## Al1 Cr4 W1 (F-43m)
PET-OMat-S (machine-learned potential) results
remark: without LO-TO splitting
highest optical phonon frequency at Γ: 417 cm-1

## Pb4 S1 Se2 Te1 (F222)
GFN1-xTB (tight binding) results
frequency of the lowest Γ-point optical mode (negative values denote imaginary frequencies): -117.7 cm-1

## Ca2PtAu (Amm2), +1.2% uniaxial strain along [100]
vdW-DF2 results
theoretical VBM–CBM gap: 0.00 eV

## Pb8 S5 Se3 (C2/m), ordered C2/m structure with 38% unlike-atom pairs
DFT (r2SCAN) results
V/N: 27.7 Å³ per atom

## Au1 S3 Sr1 Y1 (C2/m)
DFT (PBEsol) results
B0: 67 GPa

## Eu2Ta2O7 (Cmcm)
PBE+U results
magnetic moment per atom: 1.27 Bohr magnetons per atom

## Ir1 Ni2 Si4 V2 (P3m1)
PET-OMat-S (machine-learned potential) results
V/N: 14.4 Å³ per atom

## I1 Li6 O5 P1 (F-43m), (001) plane strained biaxially by +1%
DFT (r2SCAN) results
strain energy: 0.496 meV atom⁻¹
mean in-plane stress σ∥ (positive = tensile): 1.304 GPa